Relaxed structures from a DFT study of an O vacancy near the interface of HfO2/SiO2 on Si(001)

They can include metastable forms and reference structures, such as a clean host or a free molecule. Learned potentials proposed many of the starting structures, and made any amorphous part.

A periodic cell (H4Hf33O129Si122, charge +2), relaxed in r2SCAN:
288
Lattice="10.8885 0 0 0 10.8885 0 1.0762 -0.3654 37.9438" pbc="T T T"
O 2.852 2.764 0.097
Si 4.039 3.879 0.075
O 8.335 8.141 0.22
Si 9.472 9.299 0.21
Si 1.594 1.763 0.341
Si 2.02 7.074 0.324
Si 4.124 9.419 0.356
Si 7.504 1.833 0.487
Si 9.2 3.611 0.534
Si 7.223 6.987 0.469
Si 0.261 8.179 1.52
Si 2.844 0.087 1.566
Si 5.672 2.836 1.575
Si 3.068 5.468 1.643
Si 8.485 0.061 1.668
Si 5.646 8.227 1.709
Si 0.11 2.795 1.808
Si 8.34 5.4 1.776
Si 4.287 1.423 2.906
Si 1.589 4.183 2.997
Si 9.807 6.822 2.956
Si 1.547 9.569 2.953
Si 7.05 9.604 2.997
Si 9.789 1.329 3.143
Si 6.928 4.13 3.105
Si 4.352 6.822 3.066
Si 5.643 0.067 4.342
Si 2.943 2.765 4.341
Si 8.418 8.194 4.341
Si 8.353 2.736 4.41
Si 0.24 5.509 4.403
Si 2.925 8.214 4.351
Si 0.264 -0.022 4.458
Si 5.654 5.494 4.499
Si 1.615 1.399 5.747
Si 6.993 1.388 5.748
Si 9.748 4.118 5.732
Si 1.585 6.867 5.745
Si 4.301 9.573 5.714
Si 4.265 4.107 5.765
Si 7.067 6.861 5.765
Si 9.75 9.524 5.76
Si 2.962 0.04 7.133
Si 8.373 0.019 7.097
Si 0.224 2.752 7.112
Si 5.648 2.754 7.121
Si 2.924 5.493 7.118
Si 8.405 5.473 7.139
Si 0.217 8.181 7.143
Si 5.673 8.218 7.114
Si 4.323 1.4 8.497
Si 9.727 1.384 8.453
Si 1.572 4.136 8.469
Si 7.012 4.106 8.474
Si 4.309 6.834 8.467
Si 9.753 6.83 8.511
Si 1.584 9.55 8.472
Si 7.037 9.566 8.482
Si 11.066 -0.002 9.822
Si 8.357 2.726 9.85
Si 2.962 2.802 9.831
Si 5.701 0.044 9.862
Si 5.66 5.468 9.857
Si 11.106 5.464 9.876
Si 2.961 8.201 9.85
Si 8.375 8.193 9.873
Si 1.572 1.395 11.064
Si 9.694 4.106 11.186
Si 1.594 6.84 11.205
Si 6.999 6.833 11.219
Si 4.366 9.55 11.188
Si 7.033 1.375 11.278
Si 4.327 4.122 11.262
Si 9.714 9.554 11.255
Si 2.974 0.101 12.416
Si 11.071 2.671 12.445
Si 2.971 5.532 12.608
Si 8.348 5.473 12.596
Si 5.69 8.197 12.646
Si 11.114 8.185 12.584
Si 8.334 -0.027 12.7
Si 5.684 2.745 12.666
Si 1.535 4.063 13.713
Si 1.676 9.613 13.744
Si 4.287 1.328 13.94
Si 9.792 1.332 13.922
Si 9.744 6.828 13.941
Si 7.019 4.129 14.039
Si 4.254 6.936 14.049
Si 7.01 9.498 14.165
Si 2.625 2.54 15.09
Si 10.95 5.196 15.104
Si 0.561 0.186 15.186
Si 8.734 2.964 15.222
Si 3.279 8.79 15.248
Si 5.846 5.775 15.344
Si 5.106 10.424 15.263
Si 8.255 7.857 15.492
O 1.566 1.402 15.592
O 9.853 4.087 15.665
O 7.066 6.777 15.745
H 0.856 5.822 16.18
O 3.042 3.354 16.418
O 8.188 2.175 16.531
O 11.205 10.243 16.566
H 5.392 -0.028 16.657
O 5.102 5.437 16.739
O 2.486 8.657 16.693
O 8.917 8.105 16.966
Si 1.284 9.366 17.568
O 6.473 3.563 17.834
Si 7.849 2.724 18.033
Si 2.581 3.394 17.983
O 10.03 5.918 17.98
O 1.058 3.992 18.081
Si 5.316 4.653 18.143
Si 9.786 7.503 18.226
O 11.226 8.245 18.232
O 9.217 3.485 18.493
O 2.671 1.9 18.561
O 3.827 4.217 18.642
Si 10.493 4.507 18.672
O 1.972 10.276 18.7
O 7.412 1.529 18.994
O 5.966 5.561 19.304
Si 2.072 0.776 19.55
O 9.001 7.742 19.64
O 0.567 1.29 19.897
O 6.659 10.082 19.994
O 10.715 4.764 20.232
Si 7.524 0.554 20.277
O 9.127 0.28 20.42
Si 6.391 5.191 20.834
O 2.943 0.595 20.884
Si 10.386 1.044 21.063
O 7.833 4.528 21.089
Si 9.196 8.001 21.243
Hf 5.993 8.816 21.342
O 5.281 4.161 21.449
O 6.387 6.67 21.518
O 10.374 8.961 21.577
O 7.083 1.212 21.672
O 3.252 5.76 21.677
O 10.028 2.429 21.902
Hf 9.715 4.473 21.859
O 4.144 8.234 21.887
O 9.318 6.589 22.089
O 7.859 8.586 22.067
O 2.853 3.143 22.182
Si 3.887 4.369 22.212
O 1.547 7.699 22.163
O 11.034 0.286 22.341
Si 3.012 7.188 22.384
O 5.379 10.293 22.597
Hf 3.155 1.041 22.812
Hf 0.691 9.237 23.133
O 11.293 4.817 23.163
O 2.58 9.962 23.299
Hf 7.579 6.649 23.352
Hf 6.577 0.857 23.564
O 4.902 1.967 23.612
O 1.589 1.814 23.748
O 6.469 5.017 23.834
O 3.836 4.606 23.868
Hf 10.432 1.545 23.968
O 8.406 1.995 24.021
O 8.859 4.871 23.957
O 5.876 7.626 24.048
O 3.344 7.213 24.061
Hf 4.432 9.202 24.15
Hf 1.845 3.828 24.197
Hf 10.429 6.037 24.75
O 11.463 7.831 24.672
O 10.629 10.606 24.739
O 8.729 7.458 24.802
O 6.217 10.152 24.91
Hf 7.503 3.614 25.031
Hf 5.035 5.928 24.998
O 3.714 0.338 25.076
O 10.995 3.071 25.275
O 1.375 5.481 25.488
O 6.583 1.674 25.571
Hf 4.541 2.202 25.755
O 2.713 3.012 25.923
O 5.586 4.016 25.943
Hf 2.156 7.315 26.025
O 3.714 8.771 26.049
O 6.692 6.272 26.337
O 3.759 6.014 26.53
O 8.598 9.767 26.541
O 9.773 5.985 26.618
Hf 6.814 -0.243 26.777
Hf 8.289 7.586 26.796
Hf 10.518 10.421 26.79
O 1.449 0.772 26.861
O 7.983 3.752 26.934
O 1.275 9.113 26.884
Hf 3.017 10.473 26.922
O 9.915 1.45 27.055
Hf 0.931 2.711 27.175
O 4.688 0.883 27.378
O 6.488 8.81 27.567
Hf 6.493 4.911 27.9
O 9.964 7.927 28.035
O 1.944 6.894 28.091
O 7.256 1.127 28.219
O 10.379 3.905 28.22
Hf 8.863 2.49 28.393
O 2.229 3.782 28.353
O 4.897 3.648 28.461
Hf 3.368 5.459 28.511
O 8.006 6.161 28.564
Hf 9.938 5.844 28.753
O 5.213 6.379 28.87
O 2.77 9.715 28.884
O 10.611 10.322 28.872
Hf 0.826 8.501 28.976
Hf 5.596 1.877 29.243
O 0.918 1.861 29.357
O 7.267 3.444 29.443
Hf 5.765 8.319 29.392
O 5.411 10.471 29.68
O 3.728 1.495 29.924
O 11.062 6.916 30.124
Hf 2.357 2.942 30.225
O 9.261 1.867 30.296
O 2.944 5.061 30.419
O 7.389 8.205 30.366
Hf 3.61 10.354 30.532
Hf 10.884 0.477 30.573
O 9.497 4.66 30.745
O 4.409 8.457 30.91
O 0.899 9.343 30.883
O 5.827 2.491 31.332
Hf 7.905 3.21 31.415
O 1.912 0.844 31.6
O 1.033 3.678 31.652
Si 10.552 4.497 31.944
Si 7.708 8.393 31.934
Hf 11.15 7.844 32.113
O 3.487 3.352 32.194
O 7.045 4.856 32.182
O 2.381 7.175 32.249
O 9.159 7.818 32.222
O 9.884 0.061 32.276
O 7.454 9.933 32.336
Hf 2.481 5.149 32.466
O 11.209 5.795 32.632
O 7.813 1.684 32.68
Si 4.822 2.559 32.65
O 6.492 7.571 32.741
O 3.137 9.785 32.698
Si 8.421 0.216 32.925
O 4.221 1.034 32.867
Hf 4.029 7.93 32.939
Si 2.694 0.427 32.983
O 4.72 5.912 33.021
O 9.735 3.581 33.053
Si 6.363 5.945 33.119
O 11.201 8.7 33.918
O 1.865 0.739 34.303
O 2.391 5.198 34.439
O 7.158 5.858 34.547
O 8.314 0.04 34.559
Si 9.964 3.447 34.697
O 3.381 7.633 34.823
O 11.481 2.888 35.049
Si 5.072 2.779 35.099
O 6.204 1.594 35.344
O 3.437 2.532 35.269
O 8.789 2.522 35.274
O 9.629 4.921 35.267
O 9.243 7.481 35.269
Si 10.747 8.143 35.34
Si 1.914 1.948 35.382
Si 2.413 6.467 35.424
Si 7.802 1.25 35.489
Si 8.482 6.067 35.463
O 11.803 6.998 35.783
O 5.406 3.774 36.416
O 10.791 9.255 36.576
O 1.835 1.282 36.873
O 2.863 5.896 36.896
O 8.054 0.816 37.031
O 7.88 5.985 36.983
H 5.847 9.619 37.09
H 10.793 3.713 37.178
O 4.112 7.916 37.863

A periodic cell (H4Hf33O129Si122, charge +1, net moment 1 μB), relaxed in r2SCAN:
288
Lattice="10.8885 0 0 0 10.8885 0 1.0762 -0.3654 37.9438" pbc="T T T"
O 8.364 8.115 0.142
Si 9.487 9.29 0.254
Si 1.723 1.71 0.395
Si 2.02 7.062 0.405
Si 4.145 9.364 0.409
Si 4.188 3.967 0.541
Si 7.244 6.989 0.502
Si 7.527 1.86 0.582
Si 9.226 3.605 0.597
Si 0.272 8.185 1.545
Si 2.903 0.05 1.622
Si 8.511 0.052 1.67
Si 5.681 8.207 1.744
Si 0.216 2.819 1.788
Si 5.769 2.812 1.791
Si 8.355 5.41 1.8
Si 2.999 5.499 1.812
Si 4.306 1.402 3.007
Si 9.818 6.829 3.003
Si 1.569 9.556 3.004
Si 7.079 9.604 3.038
Si 9.856 1.331 3.125
Si 1.572 4.176 3.131
Si 7.017 4.163 3.232
Si 4.389 6.841 3.154
Si 5.682 0.037 4.394
Si 8.438 2.727 4.43
Si 2.963 2.76 4.394
Si 2.954 8.222 4.393
Si 8.44 8.2 4.363
Si 0.293 -0.011 4.474
Si 0.223 5.532 4.467
Si 5.686 5.51 4.564
Si 1.637 1.398 5.796
Si 7.042 1.392 5.767
Si 4.291 4.108 5.811
Si 9.771 4.117 5.8
Si 1.608 6.878 5.787
Si 7.098 6.883 5.819
Si 9.774 9.533 5.782
Si 4.325 9.569 5.776
Si 8.403 0.025 7.108
Si 0.256 2.756 7.144
Si 5.687 2.755 7.126
Si 2.948 5.501 7.136
Si 2.985 0.045 7.162
Si 8.422 5.479 7.169
Si 0.242 8.194 7.155
Si 5.696 8.224 7.15
Si 4.356 1.409 8.514
Si 9.751 1.387 8.478
Si 1.603 4.144 8.495
Si 7.03 4.11 8.5
Si 4.329 6.836 8.497
Si 9.781 6.839 8.532
Si 1.603 9.556 8.5
Si 7.066 9.58 8.505
Si 11.09 0.004 9.831
Si 8.378 2.733 9.85
Si 2.996 2.811 9.832
Si 5.728 0.053 9.866
Si 5.678 5.469 9.865
Si 11.132 5.472 9.88
Si 2.981 8.205 9.858
Si 8.402 8.205 9.875
Si 1.599 1.407 11.069
Si 9.715 4.113 11.189
Si 1.613 6.846 11.22
Si 7.021 6.844 11.219
Si 4.386 9.562 11.194
Si 7.056 1.385 11.287
Si 4.348 4.128 11.277
Si 9.736 9.562 11.27
Si 3 0.111 12.4
Si 11.089 2.681 12.424
Si 2.99 5.534 12.606
Si 8.373 5.49 12.57
Si 5.708 8.206 12.629
Si 11.136 8.196 12.583
Si 8.355 -0.015 12.697
Si 5.705 2.75 12.66
Si 1.55 4.062 13.71
Si 1.699 9.631 13.742
Si 4.308 1.333 13.938
Si 9.814 1.351 13.921
Si 9.758 6.839 13.942
Si 7.045 4.148 14.017
Si 4.279 6.938 14.043
Si 7.023 9.508 14.159
Si 2.641 2.532 15.058
Si 10.962 5.202 15.079
Si 0.582 0.204 15.156
Si 8.755 2.997 15.177
Si 3.301 8.787 15.218
Si 5.876 5.782 15.3
Si 5.114 10.418 15.251
Si 8.252 7.869 15.461
O 1.592 1.405 15.626
O 9.871 4.102 15.699
O 7.074 6.785 15.781
H 0.864 5.826 16.165
O 3.066 3.363 16.395
O 8.176 2.216 16.497
O 11.205 10.253 16.551
H 5.387 -0.041 16.654
O 5.134 5.4 16.706
O 2.496 8.645 16.681
O 8.91 8.127 16.961
Si 1.287 9.359 17.512
Si 2.588 3.407 17.934
O 6.456 3.529 17.934
Si 7.857 2.719 17.994
O 10.021 5.929 17.987
O 1.06 3.989 18.07
Si 5.306 4.65 18.109
Si 9.788 7.521 18.186
O 11.228 8.257 18.231
O 2.68 1.919 18.543
O 9.211 3.484 18.509
O 3.815 4.235 18.634
Si 10.492 4.506 18.62
O 1.967 10.265 18.675
O 7.486 1.478 18.941
O 5.936 5.584 19.284
Si 2.061 0.776 19.473
O 9.012 7.747 19.635
O 11.448 1.295 19.857
O 6.674 10.061 19.968
Si 7.544 0.535 20.228
O 10.715 4.75 20.203
O 9.134 0.234 20.454
O 2.926 0.595 20.83
Si 6.361 5.177 20.788
Si 10.401 1.028 21.028
O 7.806 4.531 21.091
Si 9.178 7.982 21.227
Hf 5.986 8.783 21.272
O 5.265 4.137 21.422
O 6.341 6.639 21.516
O 7.071 1.213 21.614
O 10.32 8.956 21.645
O 3.239 5.755 21.668
Hf 9.703 4.46 21.79
O 10.023 2.404 21.89
O 4.143 8.228 21.925
O 7.82 8.543 22.046
O 2.809 3.151 22.144
O 9.306 6.567 22.081
O 1.543 7.707 22.147
Si 3.872 4.354 22.174
O 11.094 0.289 22.303
Si 2.999 7.178 22.376
O 5.384 10.262 22.542
Hf 3.116 1.028 22.725
O 11.269 4.821 23.125
Hf 0.689 9.237 23.126
Hf 7.552 6.598 23.311
O 2.589 9.97 23.302
Hf 6.549 0.842 23.48
O 4.862 1.938 23.533
O 1.591 1.811 23.741
O 3.833 4.568 23.843
O 6.445 4.972 23.84
Hf 10.426 1.537 23.913
O 8.839 4.836 23.948
O 8.388 1.949 24.01
Hf 1.824 3.832 24.131
O 3.321 7.184 24.054
O 5.861 7.574 24.058
Hf 4.441 9.174 24.108
Hf 10.409 6.02 24.707
O 11.44 7.823 24.658
O 10.632 10.607 24.712
O 8.704 7.414 24.773
O 6.265 10.104 24.827
Hf 7.492 3.579 25.005
Hf 5.018 5.902 24.99
O 3.778 0.3 25.099
O 10.968 3.075 25.226
O 6.525 1.639 25.53
O 1.355 5.471 25.45
Hf 4.492 2.214 25.661
O 2.674 3.028 25.88
O 5.571 3.992 25.969
Hf 2.139 7.307 25.992
O 3.707 8.753 26.026
O 6.673 6.272 26.344
O 3.732 5.997 26.515
O 8.657 9.709 26.471
O 9.772 5.973 26.602
Hf 6.923 10.606 26.642
O 1.449 0.779 26.827
Hf 8.303 7.539 26.763
Hf 10.553 10.426 26.765
O 7.985 3.748 26.897
O 1.272 9.119 26.855
Hf 3.019 10.469 26.89
O 9.916 1.448 27.009
Hf 0.924 2.723 27.09
O 4.509 1.058 27.432
O 6.489 8.865 27.545
Hf 6.494 4.919 27.899
O 9.958 7.908 28.029
O 7.253 1.093 28.135
O 1.931 6.915 28.062
O 10.387 3.89 28.211
O 2.202 3.817 28.291
Hf 8.878 2.491 28.352
O 4.868 3.735 28.546
Hf 3.377 5.503 28.502
O 8.01 6.155 28.566
Hf 9.944 5.842 28.754
O 5.201 6.445 28.855
O 2.723 9.723 28.862
O 10.596 10.318 28.873
Hf 11.693 8.489 28.965
Hf 5.615 1.867 29.05
O 0.945 1.828 29.369
O 7.294 3.446 29.358
Hf 5.736 8.387 29.363
O 5.258 10.519 29.644
O 11.056 6.916 30.115
Hf 2.237 3.08 30.166
O 3.792 1.646 30.271
O 9.271 1.854 30.252
O 2.791 5.147 30.379
O 7.348 8.3 30.352
Hf 10.857 0.458 30.6
Hf 3.492 10.242 30.569
O 9.532 4.643 30.755
O 4.367 8.468 30.913
O 0.949 9.329 30.881
O 5.956 2.327 31.114
Hf 7.926 3.207 31.38
O 1.881 0.755 31.656
Si 4.501 2.18 31.742
O 1.043 3.658 31.704
Si 7.694 8.411 31.93
Si 10.561 4.501 31.988
O 3.6 3.432 32.065
O 6.987 4.81 32.13
Hf 11.155 7.846 32.148
O 9.158 7.84 32.157
O 9.827 0.073 32.303
O 2.412 7.182 32.298
O 7.425 9.932 32.394
Hf 2.542 5.175 32.52
O 7.811 1.723 32.642
O 11.236 5.809 32.628
O 6.485 7.54 32.698
O 4.207 1.035 32.824
O 3.143 9.756 32.803
Si 8.358 0.253 32.979
Si 2.678 0.393 33.041
O 4.713 5.897 33.028
Hf 4.056 7.918 33.037
O 9.734 3.599 33.082
Si 6.369 5.91 33.107
O 11.183 8.719 33.919
O 1.932 0.817 34.36
O 2.376 5.201 34.459
O 7.19 5.844 34.505
O 8.106 0.16 34.601
Si 9.93 3.474 34.75
O 3.402 7.588 34.863
O 11.449 2.886 35.08
O 9.233 7.507 35.218
O 8.697 2.591 35.262
O 3.437 2.694 35.312
O 9.642 4.965 35.272
Si 10.735 8.166 35.37
O 6.043 1.787 35.482
Si 1.915 2.018 35.458
Si 8.478 6.096 35.489
Si 2.4 6.445 35.499
Si 7.672 1.371 35.589
O 11.791 6.999 35.744
Si 4.824 2.631 36.17
O 10.81 9.264 36.587
O 5.472 3.963 36.841
O 1.939 1.302 36.904
O 2.83 5.877 36.953
O 7.867 6.023 36.981
O 7.948 0.939 37.102
H 5.846 9.575 37.128
H 10.736 3.709 37.206
O 4.254 2.169 37.73
O 4.135 7.866 37.864

A periodic cell (H4Hf33O129Si122, charge +1, net moment 1 μB), relaxed in r2SCAN:
288
Lattice="10.8885 0 0 0 10.8885 0 1.0762 -0.3654 37.9438" pbc="T T T"
O 2.844 2.755 0.202
O 8.307 8.129 0.169
Si 9.446 9.29 0.262
Si 4.021 3.864 0.436
Si 1.977 7.048 0.414
Si 4.066 9.392 0.422
Si 1.581 1.76 0.457
Si 7.189 6.991 0.492
Si 7.44 1.838 0.558
Si 9.142 3.593 0.602
Si 2.804 0.06 1.631
Si 0.214 8.164 1.558
Si 8.436 0.046 1.681
Si 5.659 2.786 1.749
Si 5.609 8.207 1.737
Si 8.281 5.402 1.803
Si 2.989 5.486 1.793
Si 0.061 2.785 1.862
Si 4.239 1.373 3.02
Si 9.755 6.81 3.009
Si 1.503 9.546 3.014
Si 7.007 9.591 3.04
Si 1.513 4.169 3.106
Si 9.736 1.31 3.186
Si 6.918 4.135 3.201
Si 4.324 6.836 3.157
Si 5.608 0.029 4.406
Si 2.893 2.75 4.399
Si 2.889 8.215 4.408
Si 8.374 8.187 4.373
Si 0.218 -0.031 4.492
Si 8.331 2.724 4.463
Si 0.177 5.509 4.466
Si 5.622 5.494 4.561
Si 1.57 1.385 5.802
Si 6.957 1.378 5.795
Si 4.224 4.097 5.814
Si 9.709 4.107 5.801
Si 1.545 6.863 5.796
Si 7.036 6.862 5.823
Si 9.708 9.515 5.802
Si 4.262 9.557 5.79
Si 8.339 0.013 7.125
Si 5.612 2.746 7.148
Si 2.887 5.489 7.147
Si 2.923 0.036 7.174
Si 11.08 2.745 7.152
Si 8.367 5.469 7.18
Si 5.639 8.207 7.16
Si 11.07 8.179 7.172
Si 4.29 1.397 8.535
Si 9.693 1.376 8.49
Si 1.542 4.132 8.506
Si 6.973 4.1 8.509
Si 4.271 6.822 8.508
Si 9.723 6.826 8.549
Si 1.546 9.544 8.512
Si 7.007 9.566 8.519
Si 11.034 -0.005 9.842
Si 2.936 2.803 9.849
Si 5.672 0.044 9.88
Si 8.323 2.724 9.861
Si 5.626 5.461 9.876
Si 11.078 5.462 9.895
Si 2.928 8.196 9.868
Si 8.348 8.196 9.889
Si 1.544 1.396 11.081
Si 9.663 4.102 11.201
Si 1.564 6.838 11.231
Si 6.97 6.835 11.232
Si 4.334 9.551 11.207
Si 7.006 1.375 11.298
Si 4.297 4.12 11.287
Si 9.685 9.554 11.281
Si 2.95 0.102 12.41
Si 11.042 2.673 12.436
Si 2.945 5.53 12.615
Si 8.324 5.482 12.581
Si 5.663 8.2 12.642
Si 11.091 8.193 12.593
Si 8.309 -0.021 12.709
Si 5.658 2.744 12.669
Si 1.508 4.055 13.717
Si 1.654 9.625 13.757
Si 4.263 1.323 13.941
Si 9.773 1.342 13.933
Si 9.716 6.833 13.946
Si 7.001 4.138 14.03
Si 4.238 6.929 14.054
Si 6.982 9.501 14.17
Si 2.607 2.53 15.064
Si 10.923 5.199 15.082
Si 0.546 0.204 15.174
Si 8.719 2.991 15.184
Si 3.264 8.78 15.225
Si 5.84 5.778 15.311
Si 5.073 10.413 15.258
Si 8.219 7.863 15.47
O 1.552 1.411 15.638
O 9.831 4.102 15.703
O 7.04 6.781 15.787
H 0.829 5.826 16.163
O 3.055 3.362 16.393
O 8.155 2.21 16.51
O 11.179 10.258 16.573
H 5.34 -0.042 16.661
O 5.106 5.403 16.721
O 2.467 8.641 16.691
O 8.886 8.115 16.967
Si 1.264 9.36 17.527
Si 2.585 3.402 17.934
O 6.456 3.544 17.94
Si 7.85 2.724 18.005
O 10.01 5.923 17.993
O 1.056 3.982 18.067
Si 5.296 4.654 18.123
Si 9.77 7.515 18.191
O 11.206 8.255 18.241
O 2.685 1.909 18.532
O 9.212 3.477 18.515
O 3.809 4.226 18.645
Si 10.491 4.501 18.623
O 1.954 10.26 18.689
O 7.471 1.489 18.955
O 5.93 5.593 19.293
Si 2.069 0.775 19.476
O 8.999 7.741 19.642
O 0.577 1.311 19.867
O 6.694 10.063 19.974
Si 7.559 0.539 20.233
O 10.729 4.749 20.202
O 9.152 0.244 20.44
O 2.943 0.596 20.828
Si 6.385 5.184 20.789
Si 10.414 1.035 21.031
O 7.831 4.538 21.08
Si 9.197 7.984 21.23
Hf 6.015 8.787 21.282
O 5.296 4.14 21.428
O 6.374 6.647 21.519
O 7.099 1.211 21.626
O 10.352 8.954 21.623
O 3.268 5.757 21.665
Hf 9.723 4.462 21.794
O 10.039 2.408 21.897
O 4.171 8.232 21.921
O 2.843 3.152 22.145
O 9.332 6.572 22.086
O 1.572 7.71 22.14
O 7.849 8.552 22.06
Si 3.901 4.358 22.175
O 11.1 0.288 22.304
Si 3.028 7.181 22.371
O 5.399 10.275 22.546
Hf 3.152 1.028 22.721
O 11.298 4.817 23.122
Hf 0.713 9.238 23.116
Hf 7.583 6.604 23.317
O 2.613 9.973 23.302
Hf 6.577 0.844 23.49
O 4.893 1.948 23.542
O 1.622 1.805 23.732
O 3.86 4.576 23.842
O 6.478 4.975 23.838
Hf 10.455 1.537 23.918
O 8.869 4.837 23.949
O 8.418 1.95 24.017
O 3.351 7.19 24.049
Hf 1.853 3.828 24.128
O 5.89 7.579 24.058
Hf 4.469 9.178 24.108
O 11.47 7.824 24.648
Hf 10.441 6.021 24.705
O 10.659 10.604 24.71
O 8.737 7.416 24.777
O 6.306 10.104 24.826
Hf 7.524 3.582 25.007
Hf 5.052 5.903 24.988
O 3.82 0.297 25.096
O 11.008 3.07 25.23
O 1.39 5.473 25.443
O 6.559 1.641 25.535
Hf 4.531 2.214 25.667
O 2.713 3.024 25.873
O 5.603 3.99 25.968
Hf 2.172 7.31 25.978
O 3.743 8.753 26.022
O 6.71 6.268 26.345
O 3.766 6.002 26.505
O 8.689 9.709 26.477
O 9.809 5.974 26.6
Hf 6.957 10.605 26.648
O 1.488 0.774 26.811
Hf 8.341 7.536 26.767
O 1.312 9.118 26.844
Hf 10.59 10.422 26.76
O 8.02 3.75 26.898
Hf 3.057 10.467 26.89
O 9.958 1.443 27.012
Hf 0.973 2.719 27.099
O 4.553 1.052 27.431
O 6.509 8.871 27.543
Hf 6.535 4.92 27.908
O 1.968 6.917 28.049
O 10 7.91 28.024
O 7.296 1.09 28.139
O 10.433 3.891 28.205
Hf 8.921 2.495 28.349
O 2.254 3.832 28.28
O 4.919 3.718 28.546
Hf 3.415 5.518 28.492
O 8.055 6.151 28.565
Hf 9.991 5.845 28.756
O 5.244 6.446 28.847
O 2.784 9.716 28.846
O 10.655 10.316 28.867
Hf 0.858 8.491 28.956
Hf 5.663 1.855 29.07
O 1.032 1.831 29.342
O 7.342 3.439 29.365
Hf 5.764 8.396 29.37
O 5.294 10.522 29.653
O 11.104 6.93 30.109
O 9.351 1.866 30.238
Hf 2.306 3.098 30.161
O 3.846 1.642 30.287
O 7.383 8.288 30.342
O 2.838 5.173 30.367
Hf 10.93 0.47 30.579
Hf 3.512 10.244 30.577
O 9.582 4.659 30.742
O 4.402 8.475 30.918
O 1.054 9.335 30.864
O 6.016 2.313 31.13
Hf 7.988 3.208 31.385
O 1.928 0.769 31.668
O 1.095 3.679 31.678
Si 4.556 2.19 31.758
Si 7.741 8.397 31.919
O 3.652 3.454 32.031
Si 10.618 4.523 31.972
O 7.027 4.808 32.109
O 9.21 7.83 32.133
Hf 11.21 7.869 32.145
O 9.9 0.019 32.246
O 2.457 7.208 32.309
O 7.481 9.922 32.377
Hf 2.602 5.198 32.513
O 7.921 1.702 32.618
O 11.293 5.831 32.612
O 6.535 7.532 32.695
O 3.197 9.777 32.806
Si 8.449 0.223 32.949
O 4.245 1.067 32.853
O 4.745 5.915 32.998
Hf 4.105 7.939 33.049
Si 2.721 0.412 33.063
O 9.8 3.627 33.072
Si 6.402 5.896 33.095
O 11.199 8.739 33.917
O 1.97 0.816 34.382
O 2.427 5.222 34.448
O 7.229 5.829 34.49
O 8.267 0.125 34.571
Si 10.043 3.494 34.74
O 3.452 7.596 34.871
O 11.569 2.954 35.054
O 9.256 7.506 35.213
O 6.232 1.839 35.261
O 8.874 2.547 35.261
O 3.515 2.659 35.325
O 9.688 4.971 35.272
Si 5.123 3.064 35.423
Si 10.751 8.176 35.365
Si 7.793 1.365 35.512
Si 2.005 2.037 35.475
Si 8.511 6.089 35.479
Si 2.433 6.459 35.495
O 11.824 7.023 35.726
O 10.794 9.254 36.601
O 5.482 3.852 36.807
O 1.887 1.338 36.922
O 2.828 5.875 36.95
O 7.957 0.927 37.045
O 7.871 6.016 36.96
H 5.775 9.596 37.143
H 10.706 3.65 37.215
O 4.062 7.883 37.891
